Q: What does DD-r2SCAN give for the Al-Ga pair (Al_Si–Ga_Si) in Si (total magnetic moment 1 μB for q = -1 and 0 μB for q = -2) (remark: the pair isn't bound at some charges; such barriers missed their lab check, and real ones can be far lower)?
A: The classical electron trapping barrier from configuration-coordinate potential energy curves, defect charge -1 before capture is 0.00 eV, the Marcus barrier for conduction-band electron capture by the -1 charge state is 0.00 eV and the Marcus activation energy for hole capture by the defect in charge state -2 is 0.69 eV.

Task: estimate the HISS result for C on Si's site next to P on Si's site in 4H-SiC in P63mc (on the quasi-cubic site of Si and the quasi-cubic site of Si, net spin 0 μB at charge +1 and 1 μB at charge 0) (remark: one charge is never the lowest (negative U); from an extrapolated curve; such barriers missed their lab check, and real ones can be far lower).
Answer: classical electron trapping barrier from configuration-coordinate potential energy curves, defect charge +1 before capture 0.33 eV, Marcus barrier for conduction-band electron capture by the +1 charge state 0.16 eV and Marcus activation energy for hole capture by the defect in charge state 0 0.64 eV

Q: What does DD-r2SCAN give for the Ga-O pair (Ga_Zn–O_i) in InGaZnO4 in P2/m (ordered cations, spin moment of 0 μB in the +1 charge state and 1 μB in the 0 charge state, with the +1 state in a metastable geometry) (remark: a lower electronic state was found; one charge is never the lowest (negative U); the pair isn't bound at some charges; one vibration describes it poorly; from an extrapolated curve; such barriers missed their lab check, and real ones can be far lower)?
A: The classical electron trapping barrier from configuration-coordinate potential energy curves, defect charge +1 before capture is 0.57 eV, the Marcus barrier for conduction-band electron capture by the +1 charge state is 0.35 eV and the Marcus activation energy for hole capture by the defect in charge state 0 is 0.10 eV.

Q: What does DFT-HSE06 give for a W dopant on a Ti site in rutile TiO2 (total magnetic moment 0 μB for q = +2 and 1 μB for q = +1) (remark: depends on the cell's size; the host also self-traps holes; such barriers missed their lab check, and real ones can be far lower)?
A: The classical hole capture barrier at charge +1 from the configuration coordinate diagram is 1.26 eV.

Task: estimate the HISS result for a Sc vacancy in cubic Sc2O3 in Ia-3 (on Sc bonded to 6 O at 2.12 Å on average, magnetization 1 μB per cell at charge 0 and 0 μB per cell at charge -1) (remark: one charge is never the lowest (negative U); such barriers missed their lab check, and real ones can be far lower).
Answer: classical electron trapping barrier from configuration-coordinate potential energy curves, defect charge 0 before capture 1.01 eV, Marcus barrier for conduction-band electron capture by the 0 charge state 0.89 eV and Marcus activation energy for hole capture by the defect in charge state -1 0.10 eV

Q: What does DD-r2SCAN give for a Cu dopant on a Si site in zincblende SiGe (atomically ordered alloy, net magnetization 1 μB/cell (q = -2), 0 μB/cell (q = -3)) (remark: from an extrapolated curve; such barriers missed their lab check, and real ones can be far lower)?
A: The classical hole capture barrier at charge -3 from the configuration coordinate diagram is 2.18 eV.

Task: estimate the DD-r2SCAN result for a Ta dopant on a Hf site in HfZrO4 in Pc (total magnetic moment 1 μB for q = 0 and 2 μB for q = -1) (remark: from an extrapolated curve; such barriers missed their lab check, and real ones can be far lower).
Answer: classical electron trapping barrier from configuration-coordinate potential energy curves, defect charge 0 before capture 0.01 eV

Q: What does DD-r2SCAN give for a Mg dopant on a Hf site in HfO2 in Pca21 (total magnetic moment 0 μB for q = 0 and 1 μB for q = -1) (remark: one charge is never the lowest (negative U); the carrier changes its orbital on the way; one vibration describes it poorly; such barriers missed their lab check, and real ones can be far lower)?
A: The classical hole capture barrier at charge -1 from the configuration coordinate diagram is 0.45 eV.

Task: estimate the DD-r2SCAN result for the Ga-vacancy pair (Ga_In–V_In) in bixbyite In2O3 in Ia-3 (In sites: CN = 6 to O, d_avg = 2.19 Å, and CN = 6 to O, d_avg = 2.19 Å, M = 1 μB (q = 0), 0 μB (q = -1)) (remark: such barriers missed their lab check, and real ones can be far lower).
Answer: classical electron trapping barrier from configuration-coordinate potential energy curves, defect charge 0 before capture 0.08 eV and Marcus barrier for conduction-band electron capture by the 0 charge state 0.07 eV

Q: What does DFT-HSE06 give for a Re dopant on a Ga site in monoclinic Ga2O3 (Ga site, CN = 6 (O), d_avg = 2.00 Å, M = 0 μB (q = +4), 1 μB (q = +3), metastable at q = +4) (remark: from an extrapolated curve; such barriers missed their lab check, and real ones can be far lower)?
A: The classical electron trapping barrier from configuration-coordinate potential energy curves, defect charge +4 before capture is 1.60 eV.

Task: estimate the DD-r2SCAN result for the Be-vacancy pair (Be_Ga–V_Ga) in GaN (total magnetization (μB): 1 for q = +1, 0 for q = 0, metastable minimum for q = 0) (remark: the same atoms are lower as another defect; from an extrapolated curve; such barriers missed their lab check, and real ones can be far lower).
Answer: classical hole capture barrier at charge 0 from the configuration coordinate diagram 0.66 eV

Q: What does DFT-HSE06 give for a Cl dopant on a P site in GaP (total magnetic moment 1 μB for q = +1 and 0 μB for q = 0) (remark: one charge is never the lowest (negative U); one vibration describes it poorly; from an extrapolated curve; such barriers missed their lab check, and real ones can be far lower)?
A: The classical hole capture barrier at charge 0 from the configuration coordinate diagram is 0.00 eV.

Q: What does HISS give for a Sr dopant on an Al site in AlN (total magnetization (μB): 3 for q = +2, 2 for q = +1, metastable minimum for q = +1) (remark: the spin is unsure; such barriers missed their lab check, and real ones can be far lower)?
A: The classical hole capture barrier at charge +1 from the configuration coordinate diagram is 0.01 eV and the Marcus activation energy for hole capture by the defect in charge state +1 is 0.01 eV.

Task: estimate the HISS result for the S-Zr pair (S_O–Zr_Si) in quartz (SiO2) in P3221 (total magnetization (μB): 1 for q = +3, 0 for q = +2, metastable minimum for q = +2) (remark: it has rearranged away from the named sites; an unsure charge correction; one vibration describes it poorly; such barriers missed their lab check, and real ones can be far lower).
Answer: classical hole capture barrier at charge +2 from the configuration coordinate diagram 0.02 eV and Marcus activation energy for hole capture by the defect in charge state +2 0.00 eV

Task: estimate the DD-r2SCAN result for Ge on Si's site next to Ge on Si's site in beta-Si3N4 in P63/m (net spin 1 μB at charge -1 and 0 μB at charge -2, in a metastable form at charge -1) (remark: it has rearranged away from the named sites; one charge is never the lowest (negative U); from an extrapolated curve; such barriers missed their lab check, and real ones can be far lower).
Answer: classical electron trapping barrier from configuration-coordinate potential energy curves, defect charge -1 before capture 0.26 eV and classical hole capture barrier at charge -2 from the configuration coordinate diagram 2.12 eV

Q: What does DFT-HSE06 give for an Au dopant on a Zn site in cubic ZnS (total magnetic moment 1 μB for q = 0 and 0 μB for q = -1) (remark: from an extrapolated curve; such barriers missed their lab check, and real ones can be far lower)?
A: The classical hole capture barrier at charge -1 from the configuration coordinate diagram is 0.58 eV.